Simulation summary

We ran GGA-PBEsol on the (101) As2 Ba1 Cr2 surface [I4/mmm] (7.6 Å film) (remark: not the ground state) and found that its mean nearest-neighbour (NN) spacing is 2.573 Å, its slab thickness d between the centres of the outermost atoms is 6.495 Å and its minimum atomic pair distance r_min is 2.390 Å. We ran GGA-PBEsol on the (110) Hf1 N3 Nb1 Zr1 surface [I4mm] (4.5 Å film) and found that its mean nearest-neighbour (NN) spacing is 2.179 Å, its slab thickness d between the centres of the outermost atoms is 2.482 Å and its minimum atomic pair distance r_min is 2.123 Å. When the (010) Co1 Fe1 Ni1 surface [Imm2] (7.0 Å film) is calculated with GGA-PBEsol, the mean nearest-neighbour (NN) spacing is 2.429 Å, the slab thickness d between the centres of the outermost atoms is 5.229 Å and the minimum atomic pair distance r_min is 2.414 Å. We ran GGA-PBEsol on the (101) Nd2 O2 Te1 surface [I4/mmm] (3.8 Å film) and found that its mean nearest-neighbour (NN) spacing is 2.359 Å, its slab thickness d between the centres of the outermost atoms is 2.021 Å and its minimum atomic pair distance r_min is 2.175 Å. We ran r2SCAN+D3(BJ) on a two-dimensional (2D) nanosheet of Hf2 S1 Se5 Zr1 [Cm] (1 layer) and found that its mean nearest-neighbour (NN) spacing is 2.622 Å, its thickness d from the bottommost to the topmost atom is 3.168 Å, its length of lattice vector a is 3.748 Å and its unit-cell edge length b is 19.45 Å. When the (11-20) surface of In2CS [R3m] (5.8 Å film) is calculated with GGA-PBE, the mean nearest-neighbour (NN) spacing is 2.264 Å, the slab thickness d between the centres of the outermost atoms is 4.184 Å and the minimum atomic pair distance r_min is 2.136 Å. When the (010) Al4 Co3 surface [Cm] (6.8 Å film) is calculated with GGA-PBEsol, the mean nearest-neighbour (NN) spacing is 2.354 Å, the slab thickness d between the centres of the outermost atoms is 5.630 Å and the minimum atomic pair distance r_min is 2.280 Å. When the (11-20) Br1 K1 O3 surface [R3m] (5.9 Å film) is calculated with GGA-PBEsol, the mean nearest-neighbour (NN) spacing is 1.878 Å, the slab thickness d between the centres of the outermost atoms is 4.863 Å and the minimum atomic pair distance r_min is 1.663 Å. When the (010) Hf1 O4 Zr1 surface [P21/m] (3.6 Å film) is calculated with GGA-PBE, the mean nearest-neighbour (NN) spacing is 1.995 Å, the slab thickness d between the centres of the outermost atoms is 1.926 Å and the minimum atomic pair distance r_min is 1.986 Å. We ran rev-vdW-DF2 on a two-dimensional (2D) nanosheet of Ge1 Sb2 Te4 [R3m] (1 layer) and found that its mean nearest-neighbour (NN) spacing is 2.981 Å, its thickness d from the bottommost to the topmost atom is 11.10 Å and its length of lattice vector a is 4.243 Å. When the (11-20) Al1 Ga1 In1 P3 surface [P3m1] (8.0 Å film) is calculated with GGA-PBE, the mean nearest-neighbour (NN) spacing is 2.389 Å, the slab thickness d between the centres of the outermost atoms is 6.844 Å and the minimum atomic pair distance r_min is 2.339 Å. When a two-dimensional (2D) nanosheet of Hf1 Se6 Ta1 V1 [R3] (1 layer) is calculated with PBE+D3(BJ), the mean nearest-neighbour (NN) spacing is 2.569 Å, the thickness d from the bottommost to the topmost atom is 3.211 Å and the length of lattice vector a is 6.120 Å. When the (001) Mo1 Si6 W2 surface [Fmmm] (13.7 Å film) is calculated with GGA-PBE, the mean nearest-neighbour (NN) spacing is 2.555 Å, the slab thickness d between the centres of the outermost atoms is 11.47 Å and the minimum atomic pair distance r_min is 2.509 Å. When the (010) Ba1 N2 surface [C2/c] (6.5 Å film) is calculated with r²SCAN, the mean nearest-neighbour (NN) spacing is 1.698 Å, the slab thickness d between the centres of the outermost atoms is 5.184 Å and the minimum atomic pair distance r_min is 1.195 Å. When the (11-20) surface of CuPt-ordered Ga2PAs [R3m] (9.7 Å film) is calculated with LDA, the mean nearest-neighbour (NN) spacing is 2.342 Å, the slab thickness d between the centres of the outermost atoms is 8.387 Å and the minimum atomic pair distance r_min is 2.298 Å. We ran GGA-PBEsol on the (100) Ge1 Li2 O3 surface [Cmc21] (4.8 Å film) and found that its mean nearest-neighbour (NN) spacing is 1.791 Å, its slab thickness d between the centres of the outermost atoms is 3.099 Å and its minimum atomic pair distance r_min is 1.721 Å. We ran GGA-PBE on the (111) fcc Ag surface (9.6 Å film) and found that its mean nearest-neighbour (NN) spacing is 2.915 Å, its slab thickness d between the centres of the outermost atoms is 7.132 Å and its minimum atomic pair distance r_min is 2.908 Å. When the (0001) surface of Li5Sn2 [R-3m] (6.6 Å film) is calculated with GGA-PBE, the mean nearest-neighbour (NN) spacing is 2.715 Å, the slab thickness d between the centres of the outermost atoms is 5.391 Å and the minimum atomic pair distance r_min is 2.696 Å. When the (001) rutile TiO2 surface (5.9 Å film) is calculated with GGA-PBEsol, the mean nearest-neighbour (NN) spacing is 1.787 Å, the slab thickness d between the centres of the outermost atoms is 4.639 Å and the minimum atomic pair distance r_min is 1.766 Å. We ran GGA-PBEsol on the (100) Al1 La1 Te3 surface [I-4m2] (6.6 Å film) and found that its mean nearest-neighbour (NN) spacing is 2.748 Å, its slab thickness d between the centres of the outermost atoms is 6.953 Å and its minimum atomic pair distance r_min is 2.563 Å. When the (110) Al1 N2 Sc1 surface [P4/mmm] (4.3 Å film) is calculated with GGA-PBE, the mean nearest-neighbour (NN) spacing is 2.053 Å, the slab thickness d between the centres of the outermost atoms is 2.276 Å and the minimum atomic pair distance r_min is 1.943 Å. When the (110) half-Heusler MgNiBi surface [F-43m] (11.1 Å film) is calculated with GGA-PBE, the mean nearest-neighbour (NN) spacing is 2.649 Å, the slab thickness d between the centres of the outermost atoms is 9.051 Å and the minimum atomic pair distance r_min is 2.543 Å. We ran GGA-PBE on a sheet of Be3ZnSi4C4S4 and found that its mean nearest-neighbour (NN) spacing is 1.910 Å, its thickness d from the bottommost to the topmost atom is 3.298 Å, its length of lattice vector a is 6.600 Å, its mean bond length at the Be site for 3-fold coordination is 1.866 Å and its mean bond length at the Zn site for 3-fold coordination is 2.061 Å. When the (001) Pd3 Ti2 surface [Cmcm] (6.9 Å film) is calculated with GGA-PBE, the mean nearest-neighbour (NN) spacing is 2.598 Å, the slab thickness d between the centres of the outermost atoms is 4.572 Å and the minimum atomic pair distance r_min is 2.572 Å. We ran GGA-PBE on the (11-20) surface of GaInN2 [R-3m] (4.8 Å film) and found that its mean nearest-neighbour (NN) spacing is 2.157 Å, its slab thickness d between the centres of the outermost atoms is 3.432 Å and its minimum atomic pair distance r_min is 2.101 Å. We ran GGA-PBE on the (100) Ge1 Si1 Ti2 surface [C2/m] (11.1 Å film) and found that its mean nearest-neighbour (NN) spacing is 2.628 Å, its slab thickness d between the centres of the outermost atoms is 9.050 Å and its minimum atomic pair distance r_min is 2.582 Å. When the (110) cubic CdS surface [F-43m] (10.3 Å film) is calculated with GGA-PBEsol, the mean nearest-neighbour (NN) spacing is 2.484 Å, the slab thickness d between the centres of the outermost atoms is 8.572 Å and the minimum atomic pair distance r_min is 2.450 Å. We ran GGA-PBEsol on the (111) gamma′-TaCo3 surface (6.2 Å film) and found that its mean nearest-neighbour (NN) spacing is 2.488 Å, its slab thickness d between the centres of the outermost atoms is 4.054 Å and its minimum atomic pair distance r_min is 2.484 Å. When the (110) Al1 Ta1 surface [P4/mmm] (9.9 Å film) is calculated with GGA-PBEsol, the mean nearest-neighbour (NN) spacing is 2.783 Å, the slab thickness d between the centres of the outermost atoms is 7.983 Å and the minimum atomic pair distance r_min is 2.745 Å. We ran GGA-PBE on the (11-20) Pb4 S2 Se3 Sn1 surface [R-3m] (8.6 Å film) and found that its mean nearest-neighbour (NN) spacing is 2.781 Å, its slab thickness d between the centres of the outermost atoms is 6.531 Å and its minimum atomic pair distance r_min is 2.751 Å. We ran r²SCAN on the (111) surface of cubic Ag2O [Pn-3m] (11.1 Å film) and found that its mean nearest-neighbour (NN) spacing is 2.060 Å, its slab thickness d between the centres of the outermost atoms is 9.560 Å and its minimum atomic pair distance r_min is 2.028 Å. We ran GGA-PBEsol on the (100) surface of Pt3Au2Cu [C2/m] (17.0 Å film) and found that its mean nearest-neighbour (NN) spacing is 2.668 Å, its slab thickness d between the centres of the outermost atoms is 15.61 Å and its minimum atomic pair distance r_min is 2.609 Å.